## tetragonal BTO, Cu on the Ti site
HSE results
remark: the perfect host is probably unstable at 0 K; not converged with the cell's size; less sure for a partly filled d or f shell; the host's gap is unsure; this method missed its lab check
transition level ε(2-/+) measured from the VBM: 0.53 eV
transition level ε(2-/+) measured down from the CBM: 2.81 eV

## ordered Ga0.25Al0.75P in P-43m, no. 215, C on the Ga site, ordered alloy
HSE results
remark: this method missed its lab check
transition level ε(-/+) measured from the VBM: 1.74 eV
transition level ε(-/+) measured down from the CBM: 0.56 eV

## trigonal yttrium oxyfluoride, Ba on the Y site
HSE results
remark: the host's gap may be too narrow; not checked against measurements
transition level ε(2+/3+) measured from the VBM: 0.32 eV
transition level ε(2+/3+) measured down from the CBM: 6.32 eV
transition level ε(+/2+) measured from the VBM: 0.70 eV
transition level ε(+/2+) measured down from the CBM: 5.94 eV
transition level ε(-/+) measured from the VBM: 1.43 eV
transition level ε(-/+) measured down from the CBM: 5.21 eV

## PZO in Pbam, no. 55, Ge on the Zr site
r2SCAN with HSE06 band edges results
remark: the host's gap is unsure
transition level ε(2-/0) measured from the VBM: 3.26 eV
transition level ε(2-/0) measured down from the CBM: 0.60 eV

## monoclinic hafnia, interstitial O complexed with the H interstitial, net spin moment: 1 μB for charge +2, 0 μB for charge +1, metastable defect configuration for charge +1
HSE results
remark: the pair isn't bound at some charges; one charge is only metastable
transition level ε(+/2+) measured from the VBM: 0.85 eV
transition level ε(+/2+) measured down from the CBM: 4.87 eV

## alpha-quartz germania, F interstitial
G₀W₀@r2SCAN + r2SCAN relaxation energies results
remark: a lower state may be missing; the host's gap may be too narrow; not converged with the cell's size; not checked against measurements
transition level ε(-/0) measured from the VBM: 2.32 eV

## β-gallium(III) oxide in C2/m, no. 12, interstitial O complexed with S on the O site, ground-state structure at each charge state q
DD-r2SCAN results
remark: the pair may not be bound; its two charges lie on unlike sites or axes; not checked against measurements
transition level ε(2-/0) measured from the VBM: 4.88 eV
d(ET − EV)/dp, 0/-2 level: 35 meV/GPa
pressure coefficient of EC − ε(0/-2): 10 meV/GPa

## 4H-SiC in P63mc, Mg on Si's site next to Sc on Si's site, in its lowest form at each charge
DD-r2SCAN results
remark: the spin is unsure; its two charges lie on unlike sites or axes; not checked against measurements
transition level ε(0/+) measured from the VBM: 0.31 eV
d(ET − EV)/dp, +1/0 level: 0 meV/GPa
pressure coefficient of EC − ε(+1/0): 3 meV/GPa

## wurtzite GaN in P63mc, As on N's site next to interstitial N, net spin 0 μB at charge +1 and 1 μB at charge 0, in a metastable form at charge +1
DD-r2SCAN results
remark: the pair isn't bound at some charges
transition level ε(0/+) measured from the VBM: 1.62 eV
transition level ε(0/+) measured down from the CBM: 2.08 eV

## α-aluminum oxide in R-3c, no. 167, O vacancy defect complexed with C on the Al site, μ_tot(q = 0) = 1 μB, μ_tot(q = -1) = 2 μB
HSE results
remark: it has rearranged away from the named sites; one charge is never the lowest (negative U); the same atoms are lower as another defect
transition level ε(-/0) measured from the VBM: 4.45 eV
transition level ε(-/0) measured down from the CBM: 3.66 eV

## ordered Hf0.5Zr0.5O2 in Pc, no. 7, Fe on the Hf site, net spin moment: 4 μB for charge +2, 5 μB for charge +1, metastable defect configuration for charge +1
HISS results
remark: the same atoms are lower as another defect; the host itself traps this carrier about as well; this method missed its lab check
transition level ε(+/2+) measured from the VBM: 0.56 eV
transition level ε(+/2+) measured down from the CBM: 5.94 eV

## zinc-blende GaP in F-43m, interstitial P, net spin 0 μB at charge +1 and 1 μB at charge 0, in a metastable form at charge 0
HSE results
transition level ε(0/+) measured from the VBM: 1.64 eV
transition level ε(0/+) measured down from the CBM: 0.62 eV